DFT results

4H-SiC, C(Si)-Ti(Si) associate, 4H polytype, charge 0, C1 symmetry, atom: the defect's C, with 4 C as neighbours
functional: DFT (r2SCAN)
remark: the defect has a further local mode, which wasn't calculated
maximum eigenvalue of the atom's 3×3 on-site Hessian block (all other atoms frozen): 22.9 eV/Å²
middle eigenvalue of the on-site force-constant matrix with all other atoms held fixed: 20.3 eV/Å²
on-site force constant along the softest direction (all other atoms fixed): 20.0 eV/Å²